Calculated properties

CaNdMnTiO₆ (Pc, No. 7) was studied in r2SCAN+U, with HSE06's ε∞, where its highest vibration at Γ, with the longitudinal shift equals 772 cm⁻¹.
Ca₅Pb₂HgBr₁₆ (Cm, No. 8) (no spin) was studied in HSEsol, where its calculated least direct gap equals 3.23 eV and its density equals 4.19 g/cm³.
The (001) surface of ZnMoTeO6 (P21212) was studied in r2SCAN (remark: on (001), next to Mo and O), where its barrier to splitting gaseous H2 in r2SCAN equals 1.56 eV, its energy of H2's fragments side by side in r2SCAN equals 1.21 eV and its transition-state energy for splitting H2 in r2SCAN equals 1.56 eV.
Within r2SCAN, Tb₂Ir₃Ga (R3̄m, No. 166) (remark: 4f moments left out) is found to have a net magnetic moment of 0.00 μB/atom.
Within r2SCAN+rVV10, Ge₄Te₃Se (R3m, No. 160) is found to have a formation energy of -0.07 eV/atom.
SrLaAl₃O₇ (Cmm2, No. 35) was studied in HSE06, where its calculated band gap equals 6.12 eV.
Within r2SCAN+rVV10, the (101̄4) face of rhombohedral C60 polymer (carbon) (R3̄m, No. 166) is found to have a surface energy of 0.08 J/m2. Measurements on C (graphite, P63/mmc) find a mean surface energy of 0.11 J/m² (powder).
YPt₂Ge (Pnma, No. 62) was studied in r2SCAN, where its volume equals 18.2 Å³/atom.